Calculated properties

gas-phase reaction SiMe3(StBu) → SiMe3(SH) + Me2C=CH2 by PBE0-D3(BJ) (remark: not checked against measurements) => one-step enthalpic barrier at 298 K 216.7 kJ/mol, one-step entropy change on activation at 298 K and 1 bar 22 J/(mol K)
otherwise H-covered Si(001)-2×1, band of the Ge-H stretch of GeH2 bonded to two Si (the higher in wavenumber of 2 such; one mode per cell) at the reacting site before the step Cl* + H* → HCl(g) (with both atoms from the first of two neighbouring top atoms that aren't dimerised (SiH-Cl and GeH-H); each site atom also has an outer H), 2.4 nm² cell by r²SCAN+rVV10 => mean length of the bonds involved in the stretch 1.527 Å, axial component of the bond's Cartesian interatomic force constant 15.9 eV/Å²
polar orthorhombic (Pca21) HfO2 with Ce on 18.8% of the cation sites, stress-free, single Hf26Ce6O64 special quasirandom structure, lowest-barrier path found without constraints for polarization reversal in 32 formula units by HSE06 on r²SCAN+rVV10 geometries (remark: not checked against measurements; the saddle is unconfirmed) => transition-state energy for polarization switching, relative to the initial polar state 30.6 meV per formula unit
bare AlN(10-10), C atom (in C2H6N; bonded to 3 H and N; one of 2 alike) of reacted SiMe2(NMe2)2 (split into C4H12NSi (on Al and N) and C2H6N (on Al)), coverage 1.08 per nm² by r²SCAN ΔSCF on r²SCAN+rVV10 geometries (remark: not checked against measurements; other products may be lower) => C 1s core-level shift with respect to C bound to 3 H and N in gaseous bis(dimethylamino)dimethylsilane -0.83 eV, initial-state shift ΔE_init(C 1s) relative to C bonded to 3 H and N in a free SiMe2(NMe2)2 molecule 0.51 eV, final-state contribution to the C 1s binding-energy shift relative to C bonded to 3 H and N in gas-phase SiMe2(NMe2)2 -1.34 eV
H at the (221)[1-10] Σ9 STGB of fcc Rh, 1.15 at/nm² of solute by RPBE (remark: the same calculation in r2SCAN missed its lab check) => impurity segregation energy at its preferred segregation site, relative to its preferred site in bulk rhodium (negative if bound) -0.27 eV
Si3N4/Si(111) interface, Si atom (bonded to 1 N at 1.77 Å and 3 Si at 2.35 to 2.41 Å; 0.6 Å into the Si from the interface) in a stack by r²SCAN ΔSCF on HSE06 geometries (remark: atoms' shifts narrowly missed their lab check; one small model of the interface; the frozen core made Si's shifts 12% too large in test molecules) => Si 2p core-level shift with respect to the mean binding energy in the silicon interior 0.77 eV
4H-SiC (P63mc), C on Si's site next to N on C's site, 4H polytype, charge +1, Cs symmetry, atom: the defect's N, with 3 Si as neighbours by DFT-r2SCAN => largest eigenvalue of the on-site force-constant matrix (all other atoms held fixed) 29.1 eV/Å², on-site force constant along the intermediate principal axis (all other atoms fixed) 28.2 eV/Å², smallest eigenvalue of the on-site force-constant matrix with all other atoms held fixed 10.5 eV/Å²
In2O3 in the amorphous state, O atom (bonded to 3 In at 2.10 to 2.19 Å), pristine, quenched model 2 by DFT-r2SCAN (remark: such values missed their lab check; a learned potential made the glass) => electric quadrupole coupling constant C_Q of the O-17 nucleus 4.02 MHz, electric field gradient asymmetry parameter 0.62
the gas-phase reaction SiH3(NiPr2) + H2O → SiH3(OH) + HNiPr2 by transition-state theory on r²SCAN-D4//PBE0-D3(BJ) (remark: not checked against measurements; the barrier from the reactants' complex may be much higher) => log10(k′/s⁻¹), with k′ the pseudo-first-order rate constant at 100 Pa co-reactant and 200 °C -5.2, log10(k′/s⁻¹), with k′ the pseudo-first-order rate constant at 100 Pa co-reactant and 300 °C -4.0, log10(k′/s⁻¹), with k′ the pseudo-first-order rate constant at 100 Pa co-reactant and 400 °C -3.2
alpha-quartz SiO2 (P3_221), O–O defect pair (O_{i}–O_{i}), charge -2, atom: Si with 5 O at 1.67 to 1.76 Å, 1.5 Å from the defect by PBEsol ΔSCF on r²SCAN geometries (remark: such values missed their lab check; the frozen core may make Si's shifts 10 to 20% too large) => change in silicon 2p binding energy from its perfect-crystal value -2.56 eV
SiMeCl3 adsorbed on fluorinated α-Al2O3(0001), with 15.3 bridging F per nm², adsorbed without dissociation, 0.73/nm² by r²SCAN+rVV10 => net charge of the adsorbed species by Bader partitioning 0.02 e, E_vac(after adsorption) − E_vac(before adsorption) 0.18 eV
reaction NbH2(Cp)* → NbH(Cp)* + H* on Si-terminated NbSi2(10-12) by r²SCAN+rVV10//rev-vdW-DF2 (remark: the same calculation in rev-vdW-DF2 missed its lab check; the surface itself rearranges) => activation energy from the adsorbed reactant 0.14 eV
gas-phase ion-pair dissociation e⁻ + NH2F → NHF⁺ + H⁻ + e⁻ by CCSD(T)//ωB97X-D3(BJ) (remark: not checked against measurements; a ground state's spin is unsure; spin-contaminated) => thermochemical threshold at 0 K 14.82 eV
amorphous InGaZnO4 with 6.9 OH/nm², reaction [C4H9S]* + Ru(tmm)(CO)3 → [C4H9S]Ru(tmm)(CO)2* + CO (Ru(tmm)(CO)3 = tricarbonyl(trimethylenemethane)ruthenium) at a full inhibitor layer of butanethiol (bound by BuSH + OH* → C4H9S* + H2O; 5.2 per nm²), less one molecule per cell,, slab cell with a surface area of 1.16 nm² by optB88-vdW//r²SCAN+rVV10 (remark: not checked against measurements; one patch of a glass that a learned potential made; the slab has a lower form) => ΔE_rxn (separated reactants → adsorbed products) 1.21 eV
an isolated pair of neutral Ag and Lu atoms, lowest electronic state found, relative to the separate atoms by scalar-relativistic Hartree-Fock (remark: not checked against measurements) => E_int at R = 1.5 Å 26.95 eV, E_int at R = 1.6 Å 18.07 eV, E_int at R = 1.8 Å 8.286 eV, E_int at R = 2 Å 3.894 eV, E_int at R = 2.2 Å 1.645 eV, E_int at R = 2.4 Å 0.370 eV
gas-phase ion-pair dissociation e⁻ + TiCl3(NH3) → TiCl2(NH3)⁺ + Cl⁻ + e⁻ by B2GP-PLYP-D3(BJ)//ωB97X-D3(BJ) (remark: not checked against measurements) => thermochemical threshold at 0 K 7.76 eV
NbOI2-structured monolayer NbOCl2, with +4% strain applied biaxially, polarization flipped uniformly at constant lattice parameters by HSE06 on r²SCAN+rVV10 geometries (remark: not checked against measurements; not at this method's own saddle) => switching barrier 239.52 meV per 8-atom cell
fluorine atom occupying an interstitial hole at the (101) twin grain boundary in MnP-type NiSi, 1.01 nm² per solute atom by DFT-r2SCAN (remark: not checked against measurements; the fracture surfaces are metastable) => Rice-Wang ΔW_sep per solute, most favorable free-surface site on either side of the fracture (< 0 embrittling) -2.61 eV, ΔW_sep per unit area with the solute on its preferred fracture surface, at the most stable site -0.41 J/m2, E(solute at its most stable site on either fracture surface) − E(solute on an interstitial site in bulk NiSi) -4.61 eV
Se vacancy with added N near the interface of amorphous HfO2 on monolayer WSe2, 1L-WSe2 side of interface 1, defect-interface separation 1.6 Å by r²SCAN+rVV10 (remark: one site in one model; not checked against measurements) => binding energy of N relative to a free N atom (positive if bound), charge state 0 before and after binding 6.61 eV, binding energy of N relative to a free N atom (positive if bound), charge state -1 before and after binding 7.39 eV, binding energy (positive if bound) relative to a free N atom (Fermi level at the VBM of monolayer WSe2) 6.61 eV, binding energy (positive if bound) relative to a free N atom (Fermi level at mid-gap of monolayer WSe2) 7.12 eV, binding energy (positive if bound) relative to a free N atom (Fermi level at the CBM of monolayer WSe2) 7.39 eV
gas-phase ion-pair formation e⁻ + AlCl(OiPr) → AlCl⁻ + OiPr⁺ (rearranged) + e⁻ by B2GP-PLYP-D3(BJ)//ωB97X-D3(BJ) (remark: not checked against measurements) => thermochemical threshold at 0 K 8.46 eV
amorphous In-Ga-Zn oxide (In:Ga:Zn = 4:2:3), In atom (bonded to 5 O; 3.35 Å from the defect) at an O vacancy holding one H (charge -1; as H on metal; the missing O was bonded to 3 In; nearest metals In at 1.4 Å, In at 2.1 Å, In at 2.3 Å, Zn at 2.9 Å and Zn at 3.3 Å) by DFT-r2SCAN (remark: such values missed their lab check, which had only other elements; a learned potential made the glass; it may ionize in a larger cell; metals trap two of the electrons, and in HSE06 such forms are almost never as stable as charge +1) => ¹¹⁵In quadrupolar coupling constant C_Q 127 MHz, electric field gradient asymmetry parameter 0.74
hexagonal Sc2Al (P6_3/mmc) by RPBE//rev-vdW-DF2 => formation energy from the elements -0.35 eV per atom
N dopant at the O site of amorphous In-Ga-O with cation ratio In:Ga = 2:1, on O site, pre-defect bond distances 1.90 Å to Ga and 2.14/2.20/2.43 Å to In by HSE06 (relaxed in HSE06) (remark: a learned potential made the glass; not checked against measurements, and a related check on crystals missed; one site in one model) => donor ionization energy (0/+) 0.51 eV, (−/0) thermodynamic transition level below the conduction band edge 0.80 eV, (−/+) thermodynamic transition level above the valence band edge 1.89 eV, (0/+) thermodynamic transition level above the valence band edge 2.04 eV, acceptor ionization energy (−/0) 1.75 eV
C6H6 adsorbed on Mo(110) precovered with 4.5 CN per nm², 1.12 nm² cell by optB88-vdW//rev-vdW-DF2 (remark: the same calculation in rev-vdW-DF2 missed its lab check on clean surfaces; the layer rearranges into a higher form than its reference, and a lower one may exist) => adsorption energy, with more negative values meaning stronger binding -1.60 eV, adsorption energy relative to that on the clean surface (positive = destabilized) 0.72 eV
rhombohedral LaIr3 (R-3m), r2SCAN lattice parameters and atomic positions by DFT-PBEsol => Fermi velocity averaged over the Fermi surface 2.68 ×10⁵ m/s
amorphous phase of In-Ga-Zn-O with 1:1:4 cation stoichiometry, O atom (neighbours Ga at 1.86 Å (which has 4 O), Zn at 1.90 Å (4 O), Zn at 1.96 Å (4 O), Zn at 2.09 Å (5 O)), pristine, quenched model 1 by LAK ΔSCF on r²SCAN geometries (remark: not checked against measurements; a learned potential made the glass) => EB(O 1s) − ⟨EB(O 1s, defect-free film)⟩ 0.11 eV
SrPt5 (P6/mmm), r2SCAN structure by r²SCAN + Boltzmann transport with a constant relaxation time (remark: this method missed its lab check on Hall coefficients for a constant mean free path; the mean Hall coefficient's sign depends on the scattering that is assumed) => ordinary RH (B ∥ a, B → 0, 295 K) 0.518 ×10⁻¹⁰ m³/C, weak-field ordinary Hall constant at 295 K for a c-axis field (positive if hole-like) 2.41 ×10⁻¹⁰ m³/C, direction-averaged initial slope dρ_H/dB of the ordinary Hall resistivity at 295 K (negative if electron-like) 1.15 ×10⁻¹⁰ m³/C
pair of neutral K and Zr atoms in vacuum, lowest-energy state found, zero impact parameter, as a function of c.m. collision energy by scalar-relativistic LDA (remark: not checked against measurements) => minimum internuclear distance at a collision energy of 1 eV 2.088 Å, minimum internuclear distance at a collision energy of 3 eV 1.898 Å, minimum internuclear distance at a collision energy of 10 eV 1.640 Å, minimum internuclear distance at a collision energy of 30 eV 1.371 Å, minimum internuclear distance at a collision energy of 100 eV 1.064 Å, minimum internuclear distance at a collision energy of 300 eV 0.810 Å
single C_Al defect in the first atomic layer of RhAl(110) (Al/Rh termination), C does not stay on-site when relaxed by RPBE on rescaled rev-vdW-DF2 geometries (remark: the same calculation in rev-vdW-DF2 missed its lab check on pure metals) => ΔE_sub for C replacing Al, with μ(C) = E(CH4, gas) − 2 E(H2, gas) and μ(Al) = E(solid Al) per atom 5.50 eV, segregation energy relative to the equivalent site 4.3 Å below the surface (negative if this site is favored) -1.04 eV
an O vacancy with added 2 H near the interface of amorphous SiO2 on amorphous InGaZnO4 (model 2), 5.7 Å into the amorphous SiO2 from interface 1 by DFT-HSE06 (remark: one site in one model; a metastable level; the passivant doesn't stay bonded at the defect; includes a wider rearrangement of the stack; its depth differs with its charge; this method missed its lab check) => +4/+2 CTL referenced to the VBM of amorphous InGaZnO4 1.97 eV
β-Si3N4(0001) with 6.0 NH2 and 6.0 NH per nm², band of the N-H stretch of hydrogen-bonded NH bonded to two Si (the higher in wavenumber of 2 such; one mode per cell) at the reacting site after the step N-H* + Si(nPr)Cl3 → N-Si(nPr)Cl2* + HCl, 1.5 nm² cell by DFT-PBEsol (remark: the product may have lower forms) => mean length of the bonds involved in the stretch 1.045 Å
Ni2NbAl (Fm-3m) by DFT-r2SCAN (remark: not checked against measurements; the lattice has imaginary phonons at 295 K in one or more functionals) => total Fermi surface area, summed over both spins 24.3 Å⁻², Fermi velocity averaged over the Fermi surface 3.89 ×10⁵ m/s, density of states at the Fermi level 0.535 states/(eV atom)